{"formula": "Al3 As1 P2", "sg": "C222", "case": "Alᵢ⁰, 24-atom supercell, elemental reference states", "xc": "SevenNet-0 (machine-learned potential)", "defect formation energy [eV]": 2.0}
{"formula": "Al2 Zn1", "sg": "P3̄m1", "case": "v_Zn⁰, Zn-rich case, periodic cell with 24 atoms", "xc": "PET-MAD-S 1.6 (machine-learned potential)", "defect formation energy [eV]": 0.4}